InP in F-43m, under a constant hydrostatic pressure of 8 GPa, in shear on (111) along [11-2], other stresses relaxed, stress and strain counted from the hydrostatic state by r²SCAN → separation of the indium–phosphorus neighbours most extended by the load when sheared to 0% strain 2.478 Å, separation of the indium–phosphorus neighbours most extended by the load when sheared to 1.4% strain 2.479 Å, separation of the indium–phosphorus neighbours most extended by the load when sheared to 3.5% strain 2.480 Å, separation of the indium–phosphorus neighbours most extended by the load when sheared to 7% strain 2.483 Å, separation of the indium–phosphorus neighbours most extended by the load when sheared to 10.5% strain 2.486 Å, separation of the indium–phosphorus neighbours most extended by the load when sheared to 14% strain 2.490 Å